DFT results

When O_i defect in amorphous In-Zn oxide, cation ratio In:Zn = 1:1 (site where the defect resides as a peroxide in charge state 0, first O coordinated by Zn (1.96, 2.09 Å), second O by Zn (2.06 Å) and In (2.13 Å), Fermi level at the conduction band minimum, relative to ½O2) is calculated with DD-PBE0 (remark: a learned potential made the glass; not checked against measurements, and a related check on crystals missed; one site in one model), the formation energy at charge 0 is 0.92 eV and the formation energy at charge -2 is -0.64 eV. When a Ga atom (bonded to 4 O; 3.62 Å from the defect) at an O vacancy holding one H (charge +1; as H on metal; the missing O was bonded to 3 In and 1 Ga; nearest metals In at 2.3 Å, In at 2.4 Å, Ga at 2.4 Å, In at 2.5 Å and Ga at 2.8 Å) in In-Ga-Zn oxide (amorphous, 2:3:1 metal atomic ratio) is calculated with LAK on r²SCAN geometries (remark: such values missed their lab check; a learned potential made the glass), the ⁷¹Ga quadrupolar coupling constant C_Q is 15.6 MHz. We ran HSE06 on r²SCAN geometries on an O atom (bonded to 1 In and 2 Ga; 2.86 Å from the defect) at an O vacancy (charge +2; the missing O was bonded to 2 In and 1 Ga; nearest metals In at 2.5 Å, Ga at 2.6 Å, In at 2.6 Å, In at 3.2 Å and In at 3.5 Å) in In-Ga-Zn oxide (amorphous, 4:1:1 metal atomic ratio) (remark: such values missed their lab check; a learned potential made the glass; the sign means little, as η is near 1) and found that its ¹⁷O quadrupole coupling constant (C_Q) is 3.25 MHz. When a surface Si atom (bonded to 3 N, and to C of the adsorbate; 0.2 Å below the adsorbate-free surface's top heavy atom) beside reacted SiMe3(NHSiMe3) (split into C5H16NSi2 (on N and Si) and CH3 (on Si)) on bare β-Si3N4(0001) (coverage 0.67 per nm²) is calculated with r²SCAN on r²SCAN+rVV10 geometries (remark: the surface is metastable, as it has a lower form; other products may be lower), the Q_Bader of Si (ground state) is 2.98 e and the Bader charge of Si with the core hole (hole charge included) is 2.61 e. When an H atom (of a hydroxyl; nearest O at 0.972 and 2.05 Å; its O has In at 2.19 Å (which has 5 O), In at 2.21 Å (6 O)) at interstitial H (charge +1; as a hydroxyl; nearest metals In at 2.4 Å, In at 2.6 Å, Ga at 2.8 Å, In at 2.8 Å and In at 3.0 Å) in amorphous indium gallium oxide with an atomic In:Ga ratio of 3:1 is calculated with HSE06 on r²SCAN geometries (remark: such values missed their lab check, which had only other elements; a learned potential made the glass; includes a lasting rearrangement of the glass), the nuclear quadrupole coupling constant C_Q of ²H is 0.280 MHz and the electric field gradient asymmetry parameter is 0.04. We ran LDA on PBEsol geometries on Ru48Si12N40 (amorphous) (melt-and-quench method) (remark: some light atoms bonded to each other; not fully relaxed; a learned potential made the glass) and found that its electronic DOS N(ε_F) per atom is 0.57 states/(eV atom). When GeH4 adsorbate on the clean (0001) surface of titanium (coverage 0.84 per nm², reacted: split into GeH (on Ti) and 3 × H (on Ti), 3 Ge-H bonds opened) is calculated with r²SCAN+rVV10 (remark: the slab's magnetism is unchecked; the slab's magnetism is probably much exaggerated), the ΔΦ_ads is 0.20 eV and the absolute value of the Hirshfeld magnetic moment on the adsorbate is 0.01 Bohr magnetons. We ran ωB97M-V/SMD//B3LYP-D4 on hydrolytic Si–Si scission of SiF3-Si(GeH3)3, a cluster model for SiGe, in water (associative mechanism, in pure water, 3 extra water molecules treated explicitly) (remark: this method missed its lab check; the change with temperature is unreliable) and found that its overall free-energy barrier ΔG‡ (80 °C, largest climb from the reactants or any earlier minimum) is 88.0 kJ/mol, its log10 of the per-bond transition state theory rate in s⁻¹ at 80 °C in pure H2O is -0.2, its overall free-energy barrier ΔG‡ (160 °C, largest climb from the reactants or any earlier minimum) is 102.7 kJ/mol and its log10 of the per-bond transition state theory rate in s⁻¹ at 160 °C in pure H2O is 0.6. We ran HSE06-D3(BJ)//r²SCAN+rVV10 with a ωB97M-V cluster correction on the reaction O-H* + In(NMe2)3 → O-In(NMe2)2* + HNMe2 (first ligand exchange) on α-cristobalite SiO2(101) at a hydroxyl coverage of 4.9 nm⁻² (one OH per silanol Si) (slab area 1.63 nm² per cell) (remark: r2SCAN+rVV10 missed its lab check on barriers; no saddle was found; other bonds change too) and found that its overall barrier E_b (biggest climb from any state to a downstream state, up to and including desorption) is 0.95 eV. When a Zn atom (bonded to 4 O at 1.90 to 2.09 Å) (the lower in coupling of 2 such) in amorphous indium zinc oxide with an atomic In:Zn ratio of 2:1 (sample 7, generated by quenching, no defect introduced) is calculated with HSE06 on r²SCAN geometries (remark: such values missed their lab check; a learned potential made the glass), the ⁶⁷Zn C_Q is -26.5 MHz. We ran RPBE ΔSCF on r²SCAN+rVV10 geometries on an O atom (bonded to W, and to Al of the surface) of intact adsorbed WOCl4 on pristine NiAl(110) (adsorbed at an areal density of 1.08/nm²) (remark: not checked against measurements; partly dissociated, with a bond stretched by over 18%) and found that its O 1s binding energy shift relative to O bonded to W in gas-phase WOCl4 (work function of the adsorbate-free surface added) is -3.37 eV. When a nearest-neighbor La_Al–Si_Al pair in α-Al2O3 (charge -1, atom: O with 1 Si at 1.69 Å, 2 Al at 1.87 to 2.01 Å and 1 La at 2.42 Å, 1.7 Å from the defect) is calculated with HSE06 ΔSCF on r²SCAN geometries (remark: such values missed their lab check), the O 1s binding energy shift with respect to the pristine bulk is 0.01 eV. We ran DFT-r2SCAN on the substitutional Mn-Si pair (both on Cu sites) in Cu (space group Fm-3m, #225) (3.59 Å pair in a 108-site cell, parent sites 3.57 Å apart, 4 host atoms common to both first shells) (remark: this method missed its lab check on indium's pairs in Cu and Ag) and found that its pair binding energy (positive when binding is favorable) is -0.006 eV. We ran rev-vdW-DF2//r²SCAN+rVV10 on AlN(0001) with F at three quarters of a monolayer relative to top Al, after HF adsorption of 4.0 per nm² (1.00 nm^2 surface supercell) (remark: a rebuilt layer, which a real surface needn't reach; the polar slab has an unscreened field) and found that its ΔV_vac relative to the unmodified surface, referenced to the bulk-like potential in the slab interior is 0.47 eV. We ran harmonic transition-state theory on RPBE//rev-vdW-DF2 on CH3CH2OH(ads) → CH3CHOH(ads) + H(ads) on Mo(110) at a CO precoverage of 10.7 nm⁻² (cell cross-section 1.12 nm^2) (remark: includes a transfer of charge that depends on the cell, and is probably overstated) and found that its log10 k_b (s⁻¹ per site, unit coverages) at 300 °C is -9.2. We ran DFT-r2SCAN on NbSi2 (space group P6222, #180) (C40 phase, under uniaxial tensile stress along [2-1-10]) (remark: not checked against measurements) and found that its engineering strain corresponding to the ideal tensile strength is 17.5 %. We ran PBEsol on r²SCAN geometries on vacancy-mediated migration of beryllium in TaN (space group P-6m2, #187) (substitutional on the Ta site, paired with V_Ta) (remark: the same calculation in r2SCAN missed its lab check; a structure wasn't relaxed in its final electronic state) and found that its Q at fixed vacancy concentration is 1.66 eV. When an O atom (neighbours Zn at 1.96 Å (which has 4 O), In at 2.03 Å (5 O), In at 2.13 Å (6 O)) in a-InGaZnO4 (cooling rate 270 K/ps) (quenched, defect-free, sample ID 6, 1 eV broadening applied, energy calibrant: measured ZnO peak) is calculated with LAK with a full core hole on r²SCAN geometries (remark: not checked against measurements; a learned potential made the glass), the maximum cross-section σ_max of the 1st of 3 O K-edge absorption peaks is 0.65 Mb, the O K-edge absorption cross section at the 2nd of 3 peaks is 0.73 Mb and the oxygen K-edge X-ray absorption cross section at peak 3 of 3 is 0.88 Mb. We ran transition-state theory on RPBE with PBEsol's prefactor on an individual Fe adatom at the Hf(0001) B-step with triangular microfacets (remark: the same calculation in r2SCAN+rVV10 missed its lab check on barriers; the adatom is metastable, as it's lower once it enters or rearranges the surface; functionals disagree on its spin) and found that its terrace hopping rate per path at 25 °C is 1.3e+11 s⁻¹ and its terrace hopping rate per path at 100 °C is 2.8e+11 s⁻¹. When Pd_Zr in monoclinic ZrO2 (charge -1, spin 1/2, about C1 symmetry, nucleus: O with 3 Zr at 2.15 to 2.36 Å and 1 Pd at 2.19 Å, 2.19 Å from the atom with the most spin) is calculated with DFT-HSE06, the isotropic ¹⁷O HFCC is -12.4 MHz, the electron–nuclear dipolar coupling constant T for ¹⁷O (A∥ = A_iso + 2T) is -2.72 MHz, the ¹⁷O quadrupole coupling constant is -3.39 MHz, the asymmetry parameter η is 0.19, the N↑ − N↓ in the atom's Voronoi cell is 0.013 electrons and the site-projected net spin of s character (PAW sphere) is 0.001 electrons. When the etch step *CoCl + *Cl → CoCl2(g) (the Co is an adatom, and takes Cl from the terrace) on Co(0001) with 4.8×10¹⁴ cm⁻² Cl adsorbed on the terrace (0.84 nm^2 surface supercell) is calculated with r²SCAN+rVV10 (remark: not checked against measurements; a lower path may exist; the open-shell product is less sure; the saddle may be that of another motion), the largest cumulative energy rise from any state to a later one on the reaction and desorption pathway is 2.83 eV. When the band of the antisymmetric deformation of CH3 bonded to Si (2 modes per cell) at the reacting site after the step SiH3CH3(g) → SiH2CH3* + H* (at the two atoms of one dimer (bare Si and bare Si)) on clean Si0.25Ge0.75(001)-2×1 (2.5 nm² cell) is calculated with rev-vdW-DF2 (remark: not checked against measurements; the product may have lower forms), the infrared band strength per cell for out-of-plane polarisation is 4.1 km/mol. We ran transition-state theory on rev-vdW-DF2//r²SCAN+rVV10 on the reaction N-H* + SiH3(NiPr2) → N-SiH3* + HNiPr2 (first ligand exchange) on aminated monoclinic HfO2(001), with 3.8 bridging NH2 and 3.8 bridging OH per nm² (1.06 nm² cell) (remark: r2SCAN+rVV10 missed its lab check on barriers; the products lie above the transition state) and found that its log10 of the first-order rate constant in s⁻¹ for barrier crossing from the adsorbed state at 100 °C is -0.5, its log10 of the first-order rate constant in s⁻¹ for barrier crossing from the adsorbed state at 200 °C is 2.1, its log10 of the first-order rate constant in s⁻¹ for barrier crossing from the adsorbed state at 300 °C is 3.8 and its log10 of the first-order rate constant in s⁻¹ for barrier crossing from the adsorbed state at 400 °C is 5.0. We ran DFT-r2SCAN on a Ga atom (bonded to 5 O; to 4 O without the defect; 2.46 Å from the defect) at interstitial H (charge -1; as H on metal; nearest metals In at 1.8 Å, Ga at 2.5 Å, Ga at 2.7 Å, Ga at 2.9 Å and Ga at 3.0 Å) in amorphous indium gallium oxide with an atomic In:Ga ratio of 1:5 (remark: not checked against measurements; a learned potential made the glass; usually not the lowest form at this charge; without the cell's charged background, about 0.2 eV higher per unit of positive charge; with the core hole its sign may differ) and found that its initial-state chemical shift of the Ga 1s binding energy from its mean in the defect-free film is -0.36 eV and its ΔE_B(Ga 1s, initial state) with respect to the same site in the defect-free cell is -0.03 eV.